First-principles data

DFT-HSE06 run on zircon-type HfO4Si, Si vacancy, charge -3, spin 1/2, about Cs symmetry, nucleus: O with 2 Hf at 1.91 to 1.97 Å, 2.6 Å from the atom with the most spin (remark: this charge is never the stable one) finished: ¹⁷O principal hyperfine coupling constant (smallest in magnitude) = -3.90 MHz, ¹⁷O principal hyperfine coupling constant (middle by magnitude) = -4.23 MHz, oxygen-17 hyperfine interaction tensor eigenvalue farthest from zero = -13.3 MHz, core contribution to the ¹⁷O Fermi contact term = 2.11 MHz
DFT-HSE06 run on monoclinic HfO2 (P21/c), interstitial B, charge -2, spin 1/2, about C1 symmetry, nucleus: O with 1 B at 1.48 Å and 3 Hf at 2.08 to 2.24 Å, 1.48 Å from the atom with the most spin (remark: this charge is never the stable one) finished: ¹⁷O principal hyperfine coupling constant (smallest in magnitude) = 1.99 MHz, ¹⁷O principal hyperfine coupling constant (middle by magnitude) = 2.67 MHz, oxygen-17 hyperfine interaction tensor eigenvalue farthest from zero = -38.4 MHz, core contribution to the ¹⁷O Fermi contact term = 10.7 MHz
DFT-HSE06 run on alpha-Al2O3 (R-3c), vacancy of Al, charge -1, spin 1, about C1 symmetry, nucleus: O with 3 Al at 1.87 to 1.94 Å, with the most spin, mean of 2 alike finished: ¹⁷O principal hyperfine coupling constant (smallest in magnitude) = 35.1 MHz, ¹⁷O principal hyperfine coupling constant (middle by magnitude) = 35.3 MHz, oxygen-17 hyperfine interaction tensor eigenvalue farthest from zero = -149 MHz, core contribution to the ¹⁷O Fermi contact term = 51.4 MHz
DFT-HSE06 run on 4H-SiC (P63mc), O on C's site next to interstitial O, 4H polytype, charge +1, spin 1/2, on the hexagonal site of C, about Cs symmetry, nucleus: O with 3 Si at 1.75 to 1.80 Å, part of the defect, 2.75 Å from the atom with the most spin (remark: this charge is never the stable one) finished: ¹⁷O principal hyperfine coupling constant (smallest in magnitude) = -105 MHz, ¹⁷O principal hyperfine coupling constant (middle by magnitude) = -106 MHz, oxygen-17 hyperfine interaction tensor eigenvalue farthest from zero = -126 MHz, core contribution to the ¹⁷O Fermi contact term = 3.36 MHz
DFT-HSE06 run on monoclinic O2Zr (P2_1/c), Ge substituting for Zr, charge +1, spin 1/2, about C1 symmetry, nucleus: O with 1 Ge at 1.92 Å and 3 Zr at 2.26 to 2.79 Å, 2.47 Å from the atom with the most spin finished: ¹⁷O principal hyperfine coupling constant (smallest in magnitude) = 0.40 MHz, ¹⁷O principal hyperfine coupling constant (middle by magnitude) = 0.67 MHz, oxygen-17 hyperfine interaction tensor eigenvalue farthest from zero = -50.2 MHz, core contribution to the ¹⁷O Fermi contact term = 14.4 MHz
DFT-HSE06 run on monoclinic GaInO4Zn (P2/m), Cr substituting for Ga, Ga and Zn ordered in rows, charge +1, spin 1, about Cs symmetry, nucleus: O with 1 Cr at 1.75 Å and 2 Zn at 2.04 Å, 1.75 Å from the atom with the most spin finished: ¹⁷O principal hyperfine coupling constant (smallest in magnitude) = 7.53 MHz, ¹⁷O principal hyperfine coupling constant (middle by magnitude) = 10.9 MHz, oxygen-17 hyperfine interaction tensor eigenvalue farthest from zero = -12.1 MHz, core contribution to the ¹⁷O Fermi contact term = -1.31 MHz
DFT-HSE06 run on α-quartz O2Si, complex of C substituting for O and Sn substituting for Si, charge -1, spin 1/2, about C1 symmetry, nucleus: O with 2 Si at 1.60 to 1.61 Å, 2.86 Å from the atom with the most spin finished: ¹⁷O principal hyperfine coupling constant (smallest in magnitude) = -5.08 MHz, ¹⁷O principal hyperfine coupling constant (middle by magnitude) = -5.12 MHz, oxygen-17 hyperfine interaction tensor eigenvalue farthest from zero = -10.2 MHz, core contribution to the ¹⁷O Fermi contact term = 1.03 MHz
DFT-HSE06 run on cubic In2O3, complex of Mg substituting for In and an In vacancy, charge 0, spin 1, on the In site with 6 O at a mean 2.18 Å and the In site with 6 O at a mean 2.19 Å, about C1 symmetry, nucleus: O with 3 In at 2.06 to 2.15 Å, 3.61 Å from the atom with the most spin finished: ¹⁷O principal hyperfine coupling constant (smallest in magnitude) = -0.06 MHz, ¹⁷O principal hyperfine coupling constant (middle by magnitude) = -0.24 MHz, oxygen-17 hyperfine interaction tensor eigenvalue farthest from zero = -7.48 MHz, core contribution to the ¹⁷O Fermi contact term = 1.90 MHz